Computed values

| compound | symmetry | functional | energy of formation [eV/atom] |
|---|---|---|---|
| Y2TaCo2 | Immm | r²SCAN | -0.06 |